Computed values

* bare α-quartz SiO2(0001), siloxane-reconstructed, one impact of a neutral 50 eV Ar atom, incident along the normal, on a line that passes 1.66 Å from O at the top and 1.59 Å from O 0.2 Å below the top, slab at 0 K, at the moment of the greatest force on the projectile: PBEsol on r2SCAN geometries (remark: not checked against measurements; one trajectory, not a mean) potential energy change ΔE_pot from the resting slab and far-off projectile 19.32 eV